Er4WN4 (P4/nmm) by DFT (r2SCAN) -> highest zone-centre line's slope with pressure 3.68 cm⁻¹ per GPa, highest zone-centre line's Grüneisen parameter 1.28, highest Raman-active line's slope with pressure 3.99 cm⁻¹ per GPa, least Grüneisen parameter of a zone-centre line above 50 cm⁻¹ 0.51, bulk modulus under hydrostatic pressure 194 GPa, highest vibration at Γ, without the longitudinal shift 558 cm⁻¹
cubic PtSbAs (P2_13) by the study of doping limits (r2SCAN+rVV10, against HSE06's band edges) -> p-type doping limit above the valence-band top -1.60 eV, n-type doping limit below the conduction-band bottom -1.01 eV
CsMo20Sb8P16 (P-6m2) by r2SCAN+rVV10 -> formation energy -0.51 eV/atom
KSrMg2SnSi (P4/nmm) by r2SCAN+rVV10 -> calculated band gap 0.00 eV
monoclinic Y4Pa3Bi7 (C2/m) by DFT (r2SCAN) -> density 9.29 g/cm³, energy above competing phases 27 meV/atom, cohesive energy 4.43 eV/atom, states at Fermi level 0.51 per eV per atom
tetragonal ordered TiGa0.5Al0.5 (P4/mmm) by DFT (r2SCAN) -> bulk modulus 125 GPa
trigonal K4BaSrO4 (P-3m1) by hybrid DFT (HSE06) -> calculated band gap 3.28 eV
tetragonal BiF5 (bismuth(V) fluoride) (I4/m) by r2SCAN+rVV10 -> calculated band gap 2.70 eV
Ba13Hg2Te13 (I4/mmm), neutral Te vacancy by r2SCAN+rVV10 -> change of the net moment by a vacancy 0.05 μB
monoclinic Co2Zn2B (C2/m) by DFT-LDA -> shear modulus 54 GPa, Young's modulus 146 GPa
rhombohedral LaNiO3 (R-3) by hybrid DFT (HSE06) (remark: the magnetic order is undecided) -> largest atomic moment 1.61 μB, magnetisation 0.00 T
monoclinic ScTiCo2Si2 (P2_1/m) by DFT (r2SCAN) -> magnetic moment 0.01 μB/atom
Li4CuGa2SbS8 (Pc), (010) surface by r2SCAN+rVV10 -> surface energy 0.35 J/m2
monoclinic PdAuBi3 (001) surface (Pm), slab: large by DFT (r2SCAN) -> adsorption energy of H by r2SCAN 0.27 eV, adsorption energy of CO by r2SCAN -0.67 eV, adsorption energy of H less that of CO by r2SCAN 0.94 eV
triclinic Bi3HfTiTa11O36 (P1) by r2SCANh -> calculated band gap 4.14 eV
orthorhombic ScMnSi (Pnma) by DFT (r2SCAN) -> largest atomic moment 3.36 μB, magnetisation 0.00 T, size of the spin polarisation at Fermi level 0.00 %
tetragonal ordered Ba0.875Ca0.125O2 (I4/mmm) by DFT (r2SCAN) -> magnetic moment 0.00 μB/atom
tetragonal Ba2Y2Sc6In4O3 (I-4m2) by DFT (r2SCAN) (remark: the magnetic order is undecided) -> largest atomic moment 0.15 μB, magnetisation 0.03 T, size of the spin polarisation at Fermi level 14 %, lead of parallel spins over the best other order 1 meV per magnetic atom
Cs4TaAsS3 (P-1) by HSE06+D3 -> magnetic moment 0.00 μB/atom
Zn4(NH2)2ClF5 (Pm), (011) surface by DFT (r2SCAN) -> surface energy 0.24 J/m2
orthorhombic Hg2ZnS3 (Cmc2_1) by hybrid DFT (HSE06) -> calculated band gap 1.29 eV
hexagonal Nb3Se7 (0001) surface (P6_3/m) by vdW-DF-cx -> work function 5.44 eV
orthorhombic RhSe2 (rhodium diselenide) (Pnma), (001)-oriented surface by DFT (r2SCAN) -> work function 5.26 eV
Ti5Mo3 (Pmm2) by DFT (r2SCAN) -> formation energy -0.04 eV/atom